{"formula": "Al1 Ga1 In2 S6", "sg": "#187", "xc": "PBEsol", "volume per atom [Å^3/atom]": 21}
{"formula": "NiAs-type CrTe", "experiment": "ordered moment = 2.45 μB (NiAs type, for Cr)", "xc": "PBEsol", "remark": "not the ground state", "density of states within about 0.2 eV of the Fermi energy [states/eV per atom]": 1.202, "largest local spin magnetic moment μ_spin [Bohr magnetons]": 3.098}